First-principles data

Formula; Space group; Case; Theory; Remark; Result; measured
LaRhGe3; I4mm; (100) surface, 8.8 Å film; DFT-r2SCAN; -; E_surf 1.0 J/m2; -
Ni3Fe; Cmmm; -; DFT-PBE; -; "D(E) averaged from about 0.4 eV below to about 0.4 eV above E_F 1.035 states/eV per atom; spin polarization around the Fermi energy -66.93 %; largest single-site spin moment (m_max) 2.846 μB"; Ni3Fe (Cu3Au type, Pm-3m): ordered moment 2.99 μB (for Fe, ordered state)
InGaSbAs; R3m; -; DFT-PBE; -; "unit-cell parameter a 4.385 Å; lattice parameter c 21.67 Å; crystallographic density D_x 5.264 g/cm³; nearest-neighbor distance averaged over all atoms 2.654 Å; min. internuclear distance 2.629 Å"; -
TaTi2NbO8; Pmmm; -; LAK; -; "D(E) averaged from about 0.4 eV below to about 0.4 eV above E_F 0.388 states/eV per atom; spin polarization around the Fermi energy 68.36 %; largest single-site spin moment (m_max) 0.646 μB"; -
MgZnO2; P3m1; (11-20) surface, 6.5 Å film; MACE-MPA-0 (machine-learned potential); -; E_surf 1.1 J/m2; -
Pb2SSe; R-3m; P atom occupying a S lattice site, 25% P doping; DFT-PBE; doubtful; "total spin magnetic moment of the cell 0.406 μB; largest single-site spin moment (m_max) 0.050 μB"; -
PbHgS2(11-20) surface; R3m; 4.1 Å thick; DFT-r2SCAN; -; "nearest-neighbor distance averaged over all atoms 2.437 Å; slab thickness between the outermost nuclei 2.291 Å; min. internuclear distance 2.351 Å"; -
SiGe; R3m; As atom occupying a Ge lattice site (site 3 of 5), substituted fraction x = 1/20; BLYP; -; calculated ε(lowest unoccupied) − ε(highest occupied) 0.000 eV; -